YScInN3 (space group I4mm), +2% biaxial strain in the (100) plane by WC => calculated band gap 0.51 eV
InAl2As3 (space group P3m1) by PBE => calculated band gap 0.00 eV
Ga$_{4}$Se$_{3}$S (space group P3m1) by GW (G₀W₀@PBE) => calculated band gap 1.85 eV
CuGaSiO₄ (space group I2₁2₁2₁, #24), P = 3 GPa by HSE03 => calculated band gap 1.90 eV
Ag$_{5}$As (space group R32) by PBE+D3 => calculated band gap 0.00 eV
CdLa$_{2}$P$_{2}$Te (space group P$\bar{6}$m2) by HSE06@PBE => calculated band gap 1.77 eV
Zr6FeTeS (space group P-6) by LAK => calculated band gap 0.00 eV
SnPtS$_{4}$, freestanding sheet by HSE06@PBE => calculated band gap 2.09 eV